Ga4Al3Sb7 [P1], Si substituting for Al (site 1 of 2), 1 in 6 | r²SCAN | lattice constant a: 6.164 Å | lattice constant b: 7.515 Å | lattice constant c: 9.764 Å | mean distance from the doped site to its 4 nearest neighbours: 2.643 Å | change in volume per atom: 0.630 %